Computed values

## NaLiRaSnS4 (I-4)
TASK results
calculated smallest direct gap: 3.891 eV